First-principles data

The (100) surface plane of WGe2 (tungsten digermanide) (I4/mmm) (5.0 Å film) was studied in SevenNet-0 (machine-learned potential), where its surface energy equals 1.1 J/m2.
the ordered Sc0.5Ga0.5N(010) surface (Pmc21) (5.9 Å film) was studied in DFT (PBE) (remark: doubtful: it includes the strain energy of another functional's geometry), where its surface energy equals 1.6 J/m2.
Within DFT (r2SCAN), the (010) surface of ZrPtSi2 (Pmc21) (13.9 Å film) (remark: doubtful: it includes the strain energy of another functional's geometry) is found to have a surface energy of 2.5 J/m2.
Within DFT (PBEsol), the TaSiC2(11-20) surface (R3m) (6.4 Å film) is found to have a surface energy of 2.1 J/m2.
the PtCo2Si6(10-10) surface (P-3m1) (6.6 Å film) was studied in PET-OMat-S (machine-learned potential), where its surface energy equals 1.5 J/m2.
Within PBE+D3, the rhombohedral perovskite lanthanum aluminate(11-20) surface (5.4 Å film) (remark: doubtful: it includes the strain energy of another functional's geometry) is found to have a surface energy of 1.5 J/m2.
Within DFT (LDA), the (11-20) surface of Al2PAs (R3m) (13.8 Å film) (remark: doubtful: it includes the strain energy of another functional's geometry) is found to have a surface energy of 1.0 J/m2.
the N-phase sodium niobate(11-20) surface (5.4 Å film) was studied in PET-OMat-S (machine-learned potential), where its surface energy equals 0.6 J/m2.
Within SevenNet-0 (machine-learned potential), the (001) surface of Co (Fd-3m) (7.5 Å film) is found to have a surface energy of 2.2 J/m2. When Co (phase not stated) is measured, the mean surface energy is 2.282 J/m² (high temperature, printed temperature unit doubtful).
the Fe2RbAs2(101) surface (I4/mmm) (7.2 Å film) was studied in DFT (PBEsol), where its surface energy equals 1.0 J/m2.
The (110) surface plane of Se (selenium) (Pbam) (14.5 Å film) was studied in r²SCAN+D4 (remark: doubtful: it includes the strain energy of another functional's geometry), where its surface energy equals 0.0 J/m2. Experimentally, Se (P3121) has a mean surface energy of 0.291 J/m² (sessile drop).
the ordered Zr1.5Ti0.5N(010) surface (Amm2) (3.8 Å film) was studied in DFT (PBEsol) (remark: doubtful: it includes the strain energy of another functional's geometry), where its surface energy equals 2.4 J/m2.